Calculations on an O atom (neighbours Ga at 1.87 Å (which has 4 O), Zn at 1.97 Å (4 O), Zn at 2.00 Å (4 O), Zn at 2.17 Å (4 O)) in gallium zinc oxide (amorphous, 1 Ga per 2 Zn) (defect-free, melt-quenched sample 1) with r2SCAN ΔSCF (remark: not checked against measurements; a learned potential made the glass) yield a core-level O 1s binding-energy shift (relative to its element's mean in the defect-free film) of 0.54 eV.
Calculations on the reaction [C6H4N3]* + MoO2Cl2 → Cl* + [C6H4N3]MoO2Cl at a full inhibitor layer of benzotriazole (bound by benzotriazole + OH* → C6H4N3* + H2O; 2.1 per nm²), less one molecule per cell, on amorphous SiO2 with 4.1 OH per nm² (1.45 nm² cell) with optB88-vdW//r2SCAN+rVV10 (remark: not checked against measurements; an unconfirmed saddle; one patch of a glass that a learned potential made; the reference layer relaxed to a lower form; the slab has a lower form) yield a transition-state energy (relative to the separated reactants) of 0.65 eV and an activation barrier (from the adsorbed state) of 1.44 eV.
With r2SCAN ΔSCF on r2SCAN+rVV10 geometries, we obtain for a Br atom (bonded to Al of the surface) of reacted HBr (split into Br (on Al) and H (on O)) on clean α-Al2O3(0001) (θ = 0.73 nm⁻²) (remark: its lab check passed, but had no case like this; other products may be lower) a core-level Br 3d5/2 binding energy (from the vacuum level of the adsorbate-free surface, calibrated to one measured line) of 73.92 eV.
Calculations on SH(g) + e⁻ → S⁻(g) + H(g) with CCSD(T)//ωB97X-D3(BJ) (remark: not checked against measurements) yield a thermochemical threshold energy at 0 K of 1.56 eV.
With HSE06 on r2SCAN geometries, we obtain for an O atom (bonded to 2 In and 2 Zn at 1.99 to 2.23 Å) (the higher in coupling of 2 such) in amorphous indium gallium zinc oxide with an atomic ratio of In:Ga:Zn = 5:1:3 (defect-free, melt-quenched sample 4) (remark: such values missed their lab check; a learned potential made the glass) a quadrupole coupling C_Q of ¹⁷O of 3.06 MHz.
Calculations on L12 ScPd3 (space group Pm-3m, #221) (r2SCAN lattice parameters and atomic positions) with r2SCAN+SOC + Boltzmann transport with a constant mean free path (remark: not checked against measurements) yield a transverse orbital magnetoresistance Δρ/ρ (averaged over three axes, with field times mean free path at 100 T nm) of 0.69 %, a transverse orbital magnetoresistance Δρ/ρ (averaged over three axes, with field times mean free path at 1000 T nm) of 26 %, a longitudinal orbital magnetoresistance Δρ/ρ (averaged over three axes, with field times mean free path at 100 T nm) of 0.26 % and a longitudinal orbital magnetoresistance Δρ/ρ (averaged over three axes, with field times mean free path at 1000 T nm) of 9.6 %.
With rev-vdW-DF2, we obtain for BH2OC(CH3)(CHC(CH3)(O)) adsorbed on Co(0001) a shortest bond from adsorbate B to surface Co of 2.02 Å, a shortest bond from adsorbate H to surface Co of 1.64 Å, a shortest bond from adsorbate C to surface Co of 2.01 Å, a shortest bond from adsorbate O to surface Co of 2.00 Å, a longest B-H bond length within the adsorbate of 1.33 Å and a B-O bond length within the adsorbate of 1.44 Å.
With HSE06 ΔSCF on r2SCAN geometries, we obtain for an O atom (neighbours Zn at 1.94 Å (which has 3 O), In at 2.13 Å (4 O), In at 2.16 Å (5 O), In at 2.37 Å (5 O); 2.38 Å from the defect) at an O vacancy holding one H (charge +1; as H on metal; the missing O was bonded to 3 In and 1 Zn; nearest metals Zn at 1.8 Å, In at 2.2 Å, In at 2.4 Å, In at 2.6 Å and In at 3.2 Å) in amorphous indium gallium zinc oxide with an atomic ratio of In:Ga:Zn = 2:1:2 (remark: not checked against measurements; a learned potential made the glass; without the cell's charged background, about 0.2 eV higher per unit of positive charge) a core-level O 1s binding-energy shift (relative to its element's mean in the defect-free film) of 0.16 eV.
With r2SCAN+rVV10, we obtain for ZrO2 + 3.12 at.% Sr (cation basis), orthorhombic Pbca, antipolar, with 1.56% of O sites empty to balance the dopant charge (epitaxially strained to the (001) plane of the polar phase at -2% biaxial strain, in its own lowest-energy orientation, single Zr31SrO63 SQS) (remark: not checked against measurements) an energy relative to the polar Pca21 film of -43.0 meV per formula unit.
Calculations on a Se vacancy near the interface of amorphous HfO2 on monolayer WSe2 (1.6 Å into the monolayer WSe2 from interface 1, at a site bonded to 3 W) with r2SCAN+rVV10 (remark: one site in one model; shallow levels aren't counted) yield a stable charge with the Fermi level at the VBM of monolayer WSe2 of 0.00 e and a stable charge with the Fermi level at the CBM of monolayer WSe2 of -1 e.
Calculations on Ir interstitial in a-W2N (relaxed from the largest voids, site-averaged) with PBEsol on r2SCAN geometries (remark: not checked against measurements; a learned potential made the glass; the glass settled further at some sites) yield a solution energy (against bulk Ir) of 0.06 eV.
With r2SCAN+rVV10, we obtain for H/Pt(111) with 15.0 H atoms nm⁻² adsorbed on the originally clean surface (in-plane supercell area: 0.80 nm2) (remark: a rebuilt layer, which a real surface needn't reach; r2SCAN+rVV10's magnetism here may be an artefact) a mean Bader charge before the modification (surface Pt bonded to 1 H of the added atoms) of -0.05 e, a mean Bader charge after the modification (surface Pt bonded to 1 H of the added atoms) of 0.03 e, a mean length of the intact back bonds to Pt before the modification (surface Pt bonded to 1 H of the added atoms) of 2.780 Å and a mean length of the intact back bonds to Pt after the modification (surface Pt bonded to 1 H of the added atoms) of 2.799 Å.
Calculations on the reaction NiCl2(g) + 15/4 SiH3Cl(g) → NiSi2(s) + 1/2 SiCl4(g) + 5/4 SiHCl3(g) + 5 H2(g) with optB88-vdW//rev-vdW-DF2 (remark: this method missed its lab check, putting depositions too far uphill) yield an electronic reaction energy of -4.19 eV, a reaction free energy with each gas at 1 bar (200 °C) of -4.81 eV, a reaction free energy with each gas at 1 bar (300 °C) of -4.91 eV and a reaction free energy with each gas at 1 bar (400 °C) of -5.02 eV.
Calculations on the reaction Hf(C2H5)3* + F* + Zn(C2H5)2(g) → Hf(C2H5)4* + ZnF(C2H5)(g) at a top Hf atom (originally bonded to 5 F and 1 O) on amorphous-phase HfO2, θ(F) = 6.7 nm⁻² (in-plane supercell area: 1.19 nm2) with r2SCAN+rVV10 (remark: not checked against measurements; a state may be metastable; one patch of a glass that a learned potential made; the surface is metastable, as it has a lower form) yield a reaction energy of the ligand's uptake of 2.12 eV.
With rev-vdW-DF2, we obtain for C6H5NH2 on clean Mo(110) (0.89 intact molecules per nm²) a shortest bond from adsorbate C to surface Mo of 2.21 Å.
With r2SCAN on r2SCAN+rVV10 geometries, we obtain for a surface O atom (bonded to 3 Zr, and to Zr of the adsorbate; 1.0 Å below the adsorbate-free surface's top heavy atom) beside the adsorbed product of the step O-Zr(NMe2)3* + H2O → O-Zr(NMe2)2(OH)* + HNMe2 (earlier: Zr(NMe2)4 binds at O-H and loses NMe2 as HNMe2) on OH-terminated m-ZrO2(-111) (4.5 bridging OH nm⁻²) (θ = 0.75 nm⁻²) (remark: the product may have lower forms) a Bader charge of O (ground state) of -1.36 e and a Bader charge of O (with the core hole, counting its charge) of -0.84 e.
With rev-vdW-DF2, we obtain for Al(pentane-2,4-dionato)(CH3) adsorbate on IrAl(110) with mixed Al/Ir termination (acac: acetylacetonate) a Al-O bond length within the adsorbate of 1.88 Å and a longest C-O bond length within the adsorbate of 1.46 Å.
Calculations on interstitial N in zinc-blende GaAs (space group F-43m) (charge +1, atom: Ga with 1 N at 1.87 Å and 2 As at 2.35 to 2.36 Å, 1.9 Å from the defect) with PBEsol ΔSCF on r2SCAN geometries (remark: such values missed their lab check, which had only other elements; one k-point can split like atoms by about 0.3 eV) yield a core-level Ga 2p binding-energy shift (relative to the perfect crystal) of 0.48 eV.
Calculations on gaseous AgCl(PH3) (name: chloro(phosphine)silver) with binary-encounter-Bethe (BEB) theory on Hartree-Fock orbitals with an ωB97M-V threshold (remark: not checked against measurements; Hartree-Fock's electronic state may differ from DFT's) yield a total electron-impact ionization cross section at 70 eV of 12.9 Å², a total electron-impact ionization cross section at 100 eV of 12.5 Å², a total electron-impact ionization cross section at 200 eV of 9.97 Å², a total electron-impact ionization cross section at 500 eV of 5.92 Å² and a total electron-impact ionization cross section at 1000 eV of 3.61 Å².
Calculations on gaseous Ru(MeCp) (name: (methylcyclopentadienyl)ruthenium) with CCSD(T)//ωB97X-D3(BJ) (remark: not checked against measurements; a ground state's spin is unsure) yield an adiabatic electron affinity of 0.63 eV and an anion vertical detachment energy of 0.61 eV.
Calculations on a TiO2/SnO2 superlattice (rutile phase, (101) stacking) (2 cation planes alternating with 1, zero external stress, symmetry P21/c, a, b, c directions of undistorted rutile) with DFT (PBEsol) (remark: the same calculation in PBEsol on the r2SCAN+rVV10 structure missed its lab check; the rutile cell can't hold a distortion that may lower it) yield an optical permittivity along a of 5.60, an optical permittivity along b of 5.71 and an optical permittivity along c of 6.68.
Calculations on Cu on Si's site in 3C-SiC (space group F-43m) (in its lowest form at each charge) with HSE06 hybrid DFT (remark: not checked against measurements) yield an isotropic principal value of the elastic dipole (positive if it expands the crystal) (charge 0) of 4.9 eV.
Calculations on an O atom (bonded to 2 In, 1 Ga and 1 Zn; 3.29 Å from the defect) at an O vacancy holding two H (charge 0; as two H on metals; the missing O was bonded to 2 In, 1 Ga and 1 Zn; nearest metals Ga at 2.1 Å, In at 2.2 Å, Zn at 2.3 Å, In at 2.5 Å and Zn at 3.2 Å) in InGaZnO4 in the amorphous phase with r2SCAN meta-GGA (remark: such values missed their lab check; a learned potential made the glass) yield a quadrupole coupling C_Q of ¹⁷O of 4.04 MHz and a field-gradient asymmetry η of 0.64.
With HSE06 hybrid DFT, we obtain for an O vacancy near the nitrided SiO2/4H-SiC interface (polar faces) (depth 3.9 Å in a-SiO2 from interface 1, Si-face 4H-SiC(0001)/nitrided SiO2, site bound to 2 Si) (remark: one site in one model; this method missed its lab check) an isotropic Si-29 hyperfine coupling of the atom with the most spin (charge state +1) of -1190.7 MHz.
With detailed balance with unit sticking on r2SCAN+rVV10//rev-vdW-DF2, we obtain for SiHF3 on the Si-terminated PtSi(011) surface (axes b < a < c) (remark: the same calculation in rev-vdW-DF2 missed its lab check on binding energies) a log10 of the desorption rate constant in s⁻¹ (200 °C) of 12.8, a log10 of the desorption rate constant in s⁻¹ (300 °C) of 13.1 and a log10 of the desorption rate constant in s⁻¹ (400 °C) of 13.2.
With r2SCAN meta-GGA, we obtain for Se on a lattice site in Si (silicon) (total spin moment of 0 μB in the +2 charge state and 1 μB in the +1 charge state) (remark: such energies were too low in their lab check) a vertical emission energy if radiative (electron capture at charge +2) of 0.54 eV, a vertical photoionization energy (electron release from charge +1) of 0.59 eV, a vertical emission energy if radiative (hole capture at charge +1) of 0.18 eV and a vertical photoionization energy (hole release from charge +2) of 0.24 eV.
With PBE0-D3(BJ)//ωB97X-D3(BJ), we obtain for gaseous Fe(CO) (name: carbonyliron) (remark: not checked against measurements) an anion vertical detachment energy of 0.99 eV.
With r2SCAN-D4//ωB97X-D3(BJ), we obtain for the dissociation of GeHBr3 into GeBr3 and H in the gas phase (remark: not checked against measurements) a bond dissociation energy at 0 K of 2.98 eV.
With ωB97M-V//ωB97X-D3(BJ), we obtain for the gas-phase dissociation V(O)Me3⁻ → V(O)Me2 + CH3⁻ (remark: not checked against measurements) a dissociation energy at 0 K of 3.92 eV.
Calculations on the reaction Ru(acac)* → Ru* + acac* on Al-terminated RuAl(100) (acac: acetylacetonate) with RPBE//rev-vdW-DF2 (remark: no saddle, and the path may rise further; the top lies below the separated reactants or products) yield an energy of the proposed path's top above the adsorbed reactant of 0.11 eV.
Calculations on slip by 1/3[1-100] on the (0001) plane in hexagonal CdS (cadmium sulphide) (space group P63mc, #186) (glide-set plane, 2% in-plane biaxial tension) with LDA on r2SCAN geometries (remark: not checked against measurements) yield a unstable stacking fault energy (relaxed only along the normal) of 663 mJ/m² and a fault energy after the whole slip (relaxed only along the normal) of 13.7 mJ/m².
Calculations on a regular Si-O bond near the interface of amorphous SiO2 on amorphous InGaZnO4 (model 2) (0.8 Å into the amorphous SiO2 from interface 2, total charge 0, reaction: Si-O + H2O → Si-OH + H-O) with r2SCAN meta-GGA (remark: one path at one site in one model; an end point may not be fully relaxed; more than one step, with one saddle converged; the path dips below its end; not checked against measurements) yield a reverse barrier of 0.17 eV.